IrBe (Pm-3m); r2SCAN; square root of the Fermi-surface average of v_F²: 8.57 10⁵ m/s; a-axis plasma frequency: 10.07 eV; b-axis plasma frequency: 10.07 eV; plasma frequency for light polarized along c: 10.07 eV
Co2TaGa (Fm-3m); r2SCAN; square root of the Fermi-surface average of v_F²: 5.37 10⁵ m/s; a-axis plasma frequency: 3.27 eV; b-axis plasma frequency: 3.27 eV; plasma frequency for light polarized along c: 3.27 eV
CaCu5-type Ni5Th; r2SCAN; square root of the Fermi-surface average of v_F²: 2.98 10⁵ m/s; a-axis plasma frequency: 3.43 eV; b-axis plasma frequency: 3.43 eV; plasma frequency for light polarized along c: 4.09 eV
CaF2-type NiSi2; r2SCAN; square root of the Fermi-surface average of v_F²: 7.34 10⁵ m/s; a-axis plasma frequency: 5.46 eV; b-axis plasma frequency: 5.46 eV; plasma frequency for light polarized along c: 5.46 eV
Ni12Ta3Ti (#123); r2SCAN; square root of the Fermi-surface average of v_F²: 4.35 10⁵ m/s; a-axis plasma frequency: 4.10 eV; b-axis plasma frequency: 4.10 eV; plasma frequency for light polarized along c: 3.93 eV
TiRh3Al2 (P-3m1); r2SCAN; square root of the Fermi-surface average of v_F²: 3.16 10⁵ m/s
Al2WTi (#139); r2SCAN; square root of the Fermi-surface average of v_F²: 5.12 10⁵ m/s; a-axis plasma frequency: 3.97 eV; b-axis plasma frequency: 3.97 eV; plasma frequency for light polarized along c: 5.82 eV
Ni5Ce (#191); r2SCAN; square root of the Fermi-surface average of v_F²: 2.71 10⁵ m/s; a-axis plasma frequency: 3.10 eV; b-axis plasma frequency: 3.10 eV; plasma frequency for light polarized along c: 3.99 eV
AlFe (#11); r2SCAN; square root of the Fermi-surface average of v_F²: 2.68 10⁵ m/s; a-axis plasma frequency: 2.04 eV; b-axis plasma frequency: 3.55 eV; plasma frequency for light polarized along c: 2.64 eV
ReIr2 (Cmcm); r2SCAN; square root of the Fermi-surface average of v_F²: 6.05 10⁵ m/s; a-axis plasma frequency: 7.49 eV; b-axis plasma frequency: 3.91 eV; plasma frequency for light polarized along c: 5.58 eV
Co2YSi2 (#139); r2SCAN; square root of the Fermi-surface average of v_F²: 4.68 10⁵ m/s
Al4Ba (#74); r2SCAN; square root of the Fermi-surface average of v_F²: 6.54 10⁵ m/s; a-axis plasma frequency: 5.19 eV; b-axis plasma frequency: 3.09 eV; plasma frequency for light polarized along c: 3.68 eV
NbNi (R-3m); r2SCAN; square root of the Fermi-surface average of v_F²: 1.60 10⁵ m/s; a-axis plasma frequency: 2.18 eV; b-axis plasma frequency: 2.18 eV; plasma frequency for light polarized along c: 1.79 eV
Ta2MnCo3 (R-3m); r2SCAN; square root of the Fermi-surface average of v_F²: 1.90 10⁵ m/s; a-axis plasma frequency: 2.96 eV; b-axis plasma frequency: 2.96 eV; plasma frequency for light polarized along c: 2.57 eV
CoPaSi (#62); r2SCAN; square root of the Fermi-surface average of v_F²: 1.58 10⁵ m/s; a-axis plasma frequency: 0.62 eV; b-axis plasma frequency: 0.50 eV; plasma frequency for light polarized along c: 0.73 eV
Ru3Si4 (I4122); r2SCAN; square root of the Fermi-surface average of v_F²: 2.24 10⁵ m/s; a-axis plasma frequency: 2.25 eV; b-axis plasma frequency: 2.25 eV; plasma frequency for light polarized along c: 2.03 eV
VRu3Ir2 (Cmcm); r2SCAN; square root of the Fermi-surface average of v_F²: 3.98 10⁵ m/s; a-axis plasma frequency: 4.77 eV; b-axis plasma frequency: 4.68 eV; plasma frequency for light polarized along c: 3.83 eV
Cu6Ni2Re3Ta2Ti5 (#123); r2SCAN; square root of the Fermi-surface average of v_F²: 3.88 10⁵ m/s
Al3MoHf2 (#166); r2SCAN; square root of the Fermi-surface average of v_F²: 4.10 10⁵ m/s; a-axis plasma frequency: 3.25 eV; b-axis plasma frequency: 3.25 eV; plasma frequency for light polarized along c: 4.75 eV
B2 ScRh (Pm-3m); r2SCAN; square root of the Fermi-surface average of v_F²: 6.99 10⁵ m/s; a-axis plasma frequency: 4.55 eV; b-axis plasma frequency: 4.55 eV; plasma frequency for light polarized along c: 4.55 eV
Al4RuCo3 (#229); r2SCAN; square root of the Fermi-surface average of v_F²: 6.71 10⁵ m/s; a-axis plasma frequency: 4.64 eV; b-axis plasma frequency: 4.64 eV; plasma frequency for light polarized along c: 4.64 eV
Ir5La (#191); r2SCAN; square root of the Fermi-surface average of v_F²: 3.82 10⁵ m/s; a-axis plasma frequency: 4.59 eV; b-axis plasma frequency: 4.59 eV; plasma frequency for light polarized along c: 6.15 eV
Ni2Ta3Hf (#42); r2SCAN; square root of the Fermi-surface average of v_F²: 2.69 10⁵ m/s; a-axis plasma frequency: 3.69 eV; b-axis plasma frequency: 3.62 eV; plasma frequency for light polarized along c: 3.22 eV
Cu9Ni2Y3 (#71); r2SCAN; square root of the Fermi-surface average of v_F²: 4.32 10⁵ m/s
C14 Be2Mo (#194); r2SCAN; square root of the Fermi-surface average of v_F²: 4.06 10⁵ m/s; a-axis plasma frequency: 3.33 eV; b-axis plasma frequency: 3.33 eV; plasma frequency for light polarized along c: 4.47 eV
Al2La (#191); r2SCAN; square root of the Fermi-surface average of v_F²: 5.15 10⁵ m/s; a-axis plasma frequency: 4.10 eV; b-axis plasma frequency: 4.10 eV; plasma frequency for light polarized along c: 2.98 eV
Co4Fe3V (#166); r2SCAN; square root of the Fermi-surface average of v_F²: 3.83 10⁵ m/s; a-axis plasma frequency: 3.39 eV; b-axis plasma frequency: 3.39 eV; plasma frequency for light polarized along c: 3.45 eV
Al3Fe2 (#12); r2SCAN; square root of the Fermi-surface average of v_F²: 2.70 10⁵ m/s; a-axis plasma frequency: 1.90 eV; b-axis plasma frequency: 3.66 eV; plasma frequency for light polarized along c: 2.27 eV
Co2TaAl (P63/mmc); r2SCAN; square root of the Fermi-surface average of v_F²: 1.87 10⁵ m/s; a-axis plasma frequency: 0.77 eV; b-axis plasma frequency: 0.77 eV; plasma frequency for light polarized along c: 0.79 eV
Al3FeNb2 (#166); r2SCAN; square root of the Fermi-surface average of v_F²: 4.03 10⁵ m/s; a-axis plasma frequency: 3.52 eV; b-axis plasma frequency: 3.52 eV; plasma frequency for light polarized along c: 3.43 eV
RuSi2 (#12); r2SCAN; square root of the Fermi-surface average of v_F²: 2.52 10⁵ m/s; a-axis plasma frequency: 1.29 eV; b-axis plasma frequency: 1.27 eV; plasma frequency for light polarized along c: 1.85 eV
Hf2NiAl3 (R-3m); r2SCAN; square root of the Fermi-surface average of v_F²: 3.33 10⁵ m/s; a-axis plasma frequency: 2.56 eV; b-axis plasma frequency: 2.56 eV; plasma frequency for light polarized along c: 1.77 eV